Simulation summary

Formula & System & Theory & Remark & Substrate deformation energy E$_{def}$,sub [eV] & Adsorbate contribution to the deformation energy [eV] & Interaction term of the adsorption energy, with adsorbate and surface in their deformed geometries [eV] & non-local dispersion part of the adsorption energy [eV] & ΔZPVE upon adsorption [eV] & ω$_{max}$ of the adsorbate (harmonic) [cm^-1] \\
\hline
O$_2$ on Ru(0001) precovered with 0.25 ML O in hcp sites, (2×2) cell & coverage 0.99 × 10¹⁴ cm⁻², molecular state & r²SCAN+rVV10 & at best metastable, as a reacted form is lower in r2SCAN+rVV10 & 0.13 & 1.31 & -3.50 & -0.23 & 0.05 & 695 \\